Computed values

Within HSE06 on r2SCAN geometries, an O atom (bonded to 3 In and 1 Zn; 3.90 Å from the defect) at interstitial H (charge -1; as a hydroxyl; nearest metals In at 2.4 Å, In at 2.7 Å, In at 2.7 Å, In at 2.7 Å and In at 2.8 Å) in amorphous oxide of In and Zn in the atomic ratio 5:1 (remark: such values missed their lab check; a learned potential made the glass; it may ionize in a larger cell; metals trap two of the electrons, and in HSE06 such forms are almost never as stable as charge +1) is found to have a ¹⁷O quadrupole coupling C_Q (eQV_zz/h) of 2.82 MHz.
Within LAK on r2SCAN geometries, an O atom (bonded to 3 In and 1 Zn; 3.46 Å from the defect) at an O vacancy (charge 0; the missing O was bonded to 1 In, 1 Ga and 2 Zn; nearest metals Ga at 1.6 Å, Zn at 1.9 Å, Zn at 2.5 Å, In at 2.5 Å and Ga at 3.5 Å) in amorphous InGaZnO4 (cooled at 3 K/ps) (remark: such values missed their lab check; a learned potential made the glass; the sign means little, as η is near 1) is found to have a ¹⁷O quadrupole coupling C_Q (eQV_zz/h) of 1.84 MHz.
Within LAK on r2SCAN geometries, an O atom (bonded to 2 Ga and 1 Zn; 2.97 Å from the defect) at an O vacancy holding one H (charge -1; as H on metal; the missing O was bonded to 2 Ga and 2 Zn; nearest metals Zn at 1.9 Å, Ga at 2.1 Å, Ga at 2.1 Å, Zn at 2.2 Å and Zn at 3.2 Å) in amorphous oxide of Ga and Zn in the atomic ratio 1:1 (remark: such values missed their lab check; a learned potential made the glass; metals trap two of the electrons, and in HSE06 such forms are almost never as stable as charge +1) is found to have a ¹⁷O quadrupole coupling C_Q (eQV_zz/h) of 4.78 MHz.
An O atom (bonded to 1 Ga and 2 Zn at 1.83 to 1.93 Å) in amorphous mixed oxide of indium, gallium and zinc in the atomic proportions 2:2:1 (defect-free quenched configuration #7) was studied in HSE06 on r2SCAN geometries (remark: such values missed their lab check; a learned potential made the glass), where its ¹⁷O quadrupole coupling C_Q (eQV_zz/h) equals 4.84 MHz.
Within LAK on r2SCAN geometries, an O atom (bonded to 2 Ga and 1 Zn; 3.84 Å from the defect) at interstitial H (charge +1; as a hydroxyl; nearest metals Ga at 2.5 Å, Ga at 2.5 Å, Zn at 2.5 Å, Zn at 2.5 Å and Ga at 2.6 Å) in amorphous oxide of Ga and Zn in the atomic ratio 5:1 (remark: such values missed their lab check; a learned potential made the glass; includes a lasting rearrangement of the glass) is found to have a ¹⁷O quadrupole coupling C_Q (eQV_zz/h) of 4.45 MHz.
An O atom (bonded to 2 In and 1 Ga; 2.68 Å from the defect) at interstitial H (charge -1; as a hydroxyl; nearest metals Zn at 2.3 Å, Zn at 2.4 Å, Ga at 2.5 Å, In at 2.7 Å and In at 3.0 Å) in amorphous mixed oxide of indium, gallium and zinc in the atomic proportions 1:2:1 was studied in DFT (r2SCAN) (remark: such values missed their lab check; a learned potential made the glass; metals trap two of the electrons, and in HSE06 such forms are almost never as stable as charge +1), where its ¹⁷O quadrupole coupling C_Q (eQV_zz/h) equals 4.41 MHz and its asymmetry η_Q of the quadrupole coupling tensor equals 0.04.
Within DFT (r2SCAN), an O atom (bonded to 1 Ga and 2 Zn; 3.44 Å from the defect) at an O vacancy holding one H (charge -1; as H on metal; the missing O was bonded to 2 Ga and 1 Zn; nearest metals In at 1.8 Å, Zn at 2.1 Å, Ga at 2.7 Å, In at 3.0 Å and Ga at 3.1 Å) in amorphous mixed oxide of indium, gallium and zinc in the atomic proportions 1:1:2 (remark: such values missed their lab check; a learned potential made the glass; it may ionize in a larger cell; metals trap two of the electrons, and in HSE06 such forms are almost never as stable as charge +1) is found to have a ¹⁷O quadrupole coupling C_Q (eQV_zz/h) of 5.54 MHz and an asymmetry η_Q of the quadrupole coupling tensor of 0.35.
An O atom (bonded to 2 In and 2 Ga; 3.72 Å from the defect) at an O vacancy holding two H (charge +2; as one H on metal and a hydroxyl; the missing O was bonded to 1 In and 3 Ga; nearest metals Ga at 1.9 Å, Ga at 2.2 Å, Ga at 2.3 Å, In at 2.5 Å and Ga at 3.6 Å) in amorphous oxide of In and Ga in the atomic ratio 1:5 was studied in DFT (r2SCAN) (remark: such values missed their lab check; a learned potential made the glass), where its ¹⁷O quadrupole coupling C_Q (eQV_zz/h) equals 2.21 MHz and its asymmetry η_Q of the quadrupole coupling tensor equals 0.44.
An O atom (bonded to 2 In and 2 Ga at 1.92 to 2.23 Å) in amorphous In-Ga oxide (In:Ga = 1:2) (defect-free, quenched sample 2) was studied in LAK on r2SCAN geometries (remark: such values missed their lab check; a learned potential made the glass), where its ¹⁷O quadrupole coupling C_Q (eQV_zz/h) equals 1.31 MHz.
Within r2SCAN with semicore states, an O atom (bonded to 3 In and 1 Zn at 1.99 to 2.28 Å) in amorphous oxide of In and Zn in the atomic ratio 2:1 (defect-free quenched configuration #2) (remark: such values missed their lab check; a learned potential made the glass) is found to have a ¹⁷O quadrupole coupling C_Q (eQV_zz/h) of -0.97 MHz.
An O atom (bonded to 1 In and 3 Zn; 2.67 Å from the defect) at an O vacancy holding one H (charge +1; as H on metal; the missing O was bonded to 2 In and 2 Zn; nearest metals Zn at 1.8 Å, Zn at 2.3 Å, In at 2.5 Å, In at 2.6 Å and Zn at 2.8 Å) in amorphous oxide of In and Zn in the atomic ratio 1:3 was studied in HSE06 on r2SCAN geometries (remark: such values missed their lab check; a learned potential made the glass; the sign means little, as η is near 1), where its ¹⁷O quadrupole coupling C_Q (eQV_zz/h) equals -2.29 MHz.
An O atom (neighbours Ga at 1.89 Å (which has 4 O), Zn at 2.17 Å (4 O), In at 2.18 Å (5 O), In at 2.32 Å (5 O); 2.42 Å from the defect) at an O vacancy (charge +2; the missing O was bonded to 2 In, 1 Ga and 1 Zn; nearest metals Zn at 1.9 Å, In at 2.3 Å, In at 2.5 Å, Ga at 2.5 Å and Ga at 3.6 Å) in amorphous mixed oxide of indium, gallium and zinc in the atomic proportions 10:1:1 was studied in DFT (r2SCAN) (remark: such values missed their lab check; a learned potential made the glass), where its ¹⁷O quadrupole coupling C_Q (eQV_zz/h) equals -3.16 MHz and its asymmetry η_Q of the quadrupole coupling tensor equals 0.17.
Within DFT (r2SCAN), an O atom (bonded to 2 In and 1 Ga at 1.81 to 2.08 Å) in amorphous mixed oxide of indium, gallium and zinc in the atomic proportions 3:1:2 (defect-free quenched configuration #4) (remark: such values missed their lab check; a learned potential made the glass) is found to have a ¹⁷O quadrupole coupling C_Q (eQV_zz/h) of 4.29 MHz and an asymmetry η_Q of the quadrupole coupling tensor of 0.29.
An O atom (bonded to 3 In and 1 Zn; 2.85 Å from the defect) at an O vacancy (charge 0; the missing O was bonded to 3 In and 1 Ga; nearest metals Ga at 1.6 Å, In at 1.8 Å, In at 2.4 Å, In at 2.7 Å and In at 3.4 Å) in amorphous mixed oxide of indium, gallium and zinc in the atomic proportions 3:1:1 was studied in LAK on r2SCAN geometries (remark: such values missed their lab check; a learned potential made the glass), where its ¹⁷O quadrupole coupling C_Q (eQV_zz/h) equals 1.99 MHz.
An O atom (bonded to 3 In; 3.15 Å from the defect) at an O vacancy holding two H (charge 0; as two H on metals; the missing O was bonded to 4 In; nearest metals In at 1.8 Å, In at 2.4 Å, In at 2.5 Å, In at 3.1 Å and In at 3.7 Å) in amorphous form of In2O3 was studied in HSE06 on r2SCAN geometries (remark: such values missed their lab check; a learned potential made the glass), where its ¹⁷O quadrupole coupling C_Q (eQV_zz/h) equals 4.55 MHz.
Within LAK on r2SCAN geometries, an O atom (of a hydroxyl; neighbours Ga at 1.86 Å (which has 4 O), Ga at 1.96 Å (5 O); H at 0.994 Å; 0.99 Å from the defect) at interstitial H (charge +1; as a hydroxyl; nearest metals Ga at 2.4 Å, Ga at 2.5 Å, Ga at 2.6 Å, Ga at 2.7 Å and Ga at 3.2 Å) in amorphous Ga2O3 (remark: such values missed their lab check; a learned potential made the glass) is found to have a ¹⁷O quadrupole coupling C_Q (eQV_zz/h) of 6.08 MHz and an asymmetry η_Q of the quadrupole coupling tensor of 0.73.